Computed values

Within r²SCAN+rVV10, N-site P (next to 1 Al, 2 Ga and 1 Sc) in ordered Sc0.25Ga0.5Al0.25N [Amm2, No. 38] (1 in every 16 substituted) is found to have a ΔE_sub of 2.65 eV.
Within HSE, the (100) surface of BaIn2Te4 (barium indium telluride) [I422, No. 97] (film 12.7 angstroms in thickness) is found to have an ionization energy of 5.96 eV.
Within BEEF-vdW, HfCoNiIn [F-43m] is found to have a net magnetic moment μ of 0.21 μB per atom.
Cu-site Pb (site 1 of 2) in enargite-type copper selenophosphate (1 in every 12 substituted) was studied in LDA (remark: doubtful: it includes the strain energy of another functional's geometry), where its ΔE_sub equals 0.86 eV.
Within LDA, the (110) surface of VRhSb (vanadium rhodium antimonide) [F-43m, No. 216] (film 10.6 angstroms in thickness) (remark: doubtful: it includes the strain energy of another functional's geometry) is found to have a γ_surf of 1.58 J m⁻².
Within r²SCAN, Pt10CdSbSi2 [I4/mmm, No. 139] is found to have a theoretical Eg of 0.00 eV.
Within HSE, ordered Zr0.5Ti2.5Pt2Ni [Pm, No. 6] is found to have a D(E) averaged from about 0.4 eV below to about 0.4 eV above EF of 0.515 states/eV per atom.
SrRuZnP (strontium ruthenium zinc phosphide) [P4/nmm, No. 129] was studied in PET-OMat-S (machine-learned potential), where its lowest zone-centre optic mode frequency (negative when imaginary) equals 37.51 cm^-1.
Within GFN1-xTB (tight binding), Zr-site Ta (site 2 of 3) in Zr2S3 (zirconium sulfide) [P-31c, No. 163] (1 in every 16 substituted) (remark: doubtful: it relaxed to a cell whose proportions differ from the given one's by over 8%) is found to have a D(E) averaged from about 0.4 eV below to about 0.4 eV above EF of 2.380 states/eV per atom.
MgCrP2O7 [C2, No. 5] was studied in TASK, where its largest single-site spin moment (m_max) equals 3.880 Bohr magnetons.
Within PET-OMAD-S (machine-learned potential), In3Ga2AlN3As3 [Cm, No. 8] is found to have a mean atomic volume of 18.6 Å³ per atom.
Within r²SCAN-L, SrNb6Sn6 [P6/mmm] is found to have a D(E) averaged from about 0.4 eV below to about 0.4 eV above EF of 0.566 states/eV per atom.
the Ir-Sn-Pb compound Ir4Sn3Pb [Imm2, No. 44] was studied in MACE-MPA-0 (machine-learned potential), where its E_form equals -0.10 eV per atom.
potassium hexafluoroiridate(V) [R-3m, No. 166] was studied in r²SCAN+rVV10 (remark: doubtful: it includes the strain energy of another functional's geometry), where its E_form equals -2.13 eV per atom.
La-site Ca in SrLaCu2Sb2 (strontium lanthanum copper antimonide) [P-3m1, No. 164] (1 in every 4 substituted) was studied in r²SCAN+SOC, where its D(E) averaged from about 0.4 eV below to about 0.4 eV above EF equals 0.351 states/eV per atom.
Within HSE, Ga6N2As3Sb [Pmm2, No. 25] is found to have a D(E) averaged from about 0.4 eV below to about 0.4 eV above EF of 0.050 states/eV per atom.
The (100) surface of Ta-W compound Ta8W [I4/mmm, No. 139] (film 14.7 angstroms in thickness) was studied in PET-OMAD-S (machine-learned potential), where its γ_surf equals 2.70 J m⁻².
Within r²SCAN, Li substituting for Au (12-fold site) in Au4AgCu2 [Pbam] (1 in 16) is found to have a lattice parameter along the a axis of 5.297 Å, a length of lattice vector b of 10.25 Å, a unit cell dimension c of 4.255 Å, an avg. dopant–NN distance (12 neighbors) of 2.913 Å and a change in average atomic volume of -0.688 %.
Within HSE, Se-site Cl in ordered BaSe0.5Te0.5 [Pmmn, No. 59] (1 in every 8 substituted) (remark: doubtful: it includes the strain energy of another functional's geometry) is found to have a ΔE_sub of 0.33 eV.
Within r²SCAN, Y-site Sr (15-fold site) in Y-Sn compound Y5Sn3 [P6_3/mcm, No. 193] (1 in every 20 substituted) is found to have a D(E) averaged from about 0.4 eV below to about 0.4 eV above EF of 0.586 states/eV per atom.
Mo5S6Se4 [Cm] was studied in HISS, where its theoretical Eg equals 1.50 eV.
S-site Cl (next to 2 Mo and 1 W) in a sheet of ordered W0.5Mo0.5SSe (1 in every 12 substituted) was studied in r²SCAN (remark: doubtful), where its workfunction equals 3.74 eV.
A neutral O vacancy (next to 1 Ir and 2 Sc) in Sc2IrCrO8 (scandium iridium chromium oxide) [Cmmm, No. 65] (24-atom host supercell) was studied in mBEEF, where its D(E) averaged from about 0.4 eV below to about 0.4 eV above EF equals 0.467 states/eV per atom, its spin polarisation near the Fermi level equals 20.29 %, its total magnetic moment per cell equals 4.492 Bohr magnetons and its largest single-site spin moment (m_max) equals 2.302 Bohr magnetons.
Within LDA, the (110) surface of CrFeSi (chromium iron silicide) [F-43m, No. 216] (film 13.1 angstroms in thickness) is found to have a workfunction of 4.92 eV.